Q: What does DFT (r2SCAN) give for the (100) surface of CdSnO3 (Pnma) (11.2 Å film)?
A: The surface energy is 1.36 J/m2.